Calculated properties

[LDA on r2SCAN+rVV10 geometries] zero-bias MIM junction of FE Hf0.5Zr0.5O2(001) (Pca2_1) with W(110) on both sides, 8 cation planes thick, ordered alloy, bcc W strained to fit the film, abrupt single-domain model, polarization counted from cubic fluorite, polarized from bottom to top, with one added O atom between cation planes 5 and 6 from the bottom, one per 79 Å², neutral cell (remark: not checked against measurements; includes a change in the film far from the defect): uncorrected formation energy of the extra O referenced to O2 at 0 K = -1.43 eV